Simulation summary

| Compound | Symmetry | Method | Mean distance from Ag to its 5 nearest neighbours [Å] |
|---|---|---|---|
| La2ZnAg7 | #38 | r²SCAN | 2.731 |